AuSb4 [I41/a] / SCAN (remark: doubtful: it includes the strain energy of another functional's geometry) / energy of formation: 0.13 eV per atom
TaCr5 [Cmmm] / revTPSS (remark: doubtful: it includes the strain energy of another functional's geometry) / energy of formation: 0.09 eV per atom